DFT results

r2SCAN+SOC run on InBP2 (P-6m2) finished: average Fermi velocity = 2.851 10⁵ m/s